First-principles data

When Sr2Al2O5 [P-1, #2] is calculated with r2SCAN meta-GGA, the crystal density is 3.89 g/cm3, the E_hull (compound itself excluded from the hull) is 5 meV atom⁻¹ and the crystal binding energy relative to isolated atoms is 6.03 eV per atom. We ran r2SCAN meta-GGA on La2AlWN5 [P42/mbc, #135] and found that its crystal density is 7.74 g/cm3, its E_hull (compound itself excluded from the hull) is 127 meV atom⁻¹ and its crystal binding energy relative to isolated atoms is 6.15 eV per atom.